{"compound": "Pd3S2", "space_group": "C2/c", "method": "r2SCAN", "reflectivity for light of wavelength 450 nm [%]": 42, "reflectivity for light of wavelength 550 nm [%]": 50, "reflectivity for light of wavelength 633 nm [%]": 54, "reflectivity for light of wavelength 650 nm [%]": 54}
{"compound": "TiNiSi-type PtTiGe", "method": "r2SCAN", "reflectivity for light of wavelength 450 nm [%]": 49, "reflectivity for light of wavelength 550 nm [%]": 51, "reflectivity for light of wavelength 633 nm [%]": 53, "reflectivity for light of wavelength 650 nm [%]": 53}
{"compound": "Au₂AgMg", "space_group": "I4̄m2", "method": "r2SCAN", "reflectivity for light of wavelength 450 nm [%]": 43, "reflectivity for light of wavelength 550 nm [%]": 82, "reflectivity for light of wavelength 633 nm [%]": 86, "reflectivity for light of wavelength 650 nm [%]": 86}
{"compound": "MnVTa₂", "space_group": "P4/mmm", "method": "r2SCAN", "reflectivity for light of wavelength 450 nm [%]": 54, "reflectivity for light of wavelength 550 nm [%]": 56, "reflectivity for light of wavelength 633 nm [%]": 54, "reflectivity for light of wavelength 650 nm [%]": 54}
{"compound": "PdZnInGa", "space_group": "Cm", "method": "r2SCAN", "reflectivity for light of wavelength 450 nm [%]": 63, "reflectivity for light of wavelength 550 nm [%]": 68, "reflectivity for light of wavelength 633 nm [%]": 68, "reflectivity for light of wavelength 650 nm [%]": 68}
{"compound": "Pd₂NbZr₃", "space_group": "P4/mmm", "method": "r2SCAN", "reflectivity for light of wavelength 450 nm [%]": 51, "reflectivity for light of wavelength 550 nm [%]": 60, "reflectivity for light of wavelength 633 nm [%]": 64, "reflectivity for light of wavelength 650 nm [%]": 65}
{"compound": "Sc2TeSe", "space_group": "P-6m2", "method": "r2SCAN", "reflectivity for light of wavelength 450 nm [%]": 21, "reflectivity for light of wavelength 550 nm [%]": 21, "reflectivity for light of wavelength 633 nm [%]": 34, "reflectivity for light of wavelength 650 nm [%]": 37}
{"compound": "Sr2Pd4CuSb3", "space_group": "P-4m2", "method": "r2SCAN", "reflectivity for light of wavelength 450 nm [%]": 44, "reflectivity for light of wavelength 550 nm [%]": 47, "reflectivity for light of wavelength 633 nm [%]": 52, "reflectivity for light of wavelength 650 nm [%]": 51}